{"formula": "F6Li2Si", "sg": "P-31m, trigonal", "case": "at the lattice parameters of Li2TiF6", "xc": "PBEsol", "remark": "without LO-TO splitting", "maximum zone-center phonon frequency (no LO-TO splitting) [cm^-1]": 664}
{"formula": "MnAlSn intermetallic", "sg": "I4mm, tetragonal", "xc": "LDA", "remark": "without LO-TO splitting", "maximum zone-center phonon frequency (no LO-TO splitting) [cm^-1]": 371}